DFT results

Task: estimate the MACE-MPA-0 (machine-learned potential) result for Sn on the In site (Sn_In) (site 3 of 3) in In3GaS6 [R3, No. 146] (on 1 of 9 sublattice sites).
Answer: substitutional energy 0.49 eV

Q: What does r2SCAN give for Ge substituting for As (site 1 of 5) in In4GaAs5 [Cm] (1 in 15) (remark: doubtful)?
A: The substitutional energy is 1.45 eV.